Simulation summary

cubic Ga3AlP4 in P-43m, Si_Ga defect
functional: r2SCAN with HSE06 band edges
transition level above valence band (+1/0): 2.25 eV
transition level below conduction band (+1/0): 0.04 eV

rhombohedral Cr5Al2C3 in R-3m, (01-12) slab, terminated by Al over Cr, Cr, C and CrC
functional: r2SCAN
work function: 4.44 eV

NaTcCl4 in P-1
functional: r2SCAN+rVV10
calculated band gap: 1.66 eV

monoclinic HfZrO4 in Pc, (Mg_Hf + La_Hf) complex, an ordered alloy
functional: PBE0
remark: the host may rearrange around La_Hf–Mg_Hf(+1)
transition level above valence band (+1/0): 0.95 eV

rhombohedral Ba3YScS6 in R-3c, (12-32) slab, terminated by YS (out of Y2S3) over S, from the bulk band edges
functional: r2SCAN+rVV10
ionization energy: 5.02 eV

trigonal Sr3Te2Se in P-3m1, (10-10) slab, terminated by a half-occupied layer of SrSe over SrTe, from the bulk band edges
functional: r2SCAN+rVV10
electron affinity: 2.47 eV

orthorhombic Mg3WN4 in Pmn2_1, Al_Mg defect, site 4b at 0.25 0.33 0.5, in the growth that favours it most
functional: r2SCAN with HSE06 band edges
remark: further charges may be stable
formation energy with Fermi level at valence band top (charge +1): -1.87 eV
formation energy with Fermi level at valence band top (charge 0): 1.87 eV
formation energy with Fermi level at valence band top (charge -1): 6.99 eV

Ag4P2S7 in C2/c, P and S on each other's sites, charge: 0
functional: r2SCAN
energy to exchange two nearby atoms: 3.48 eV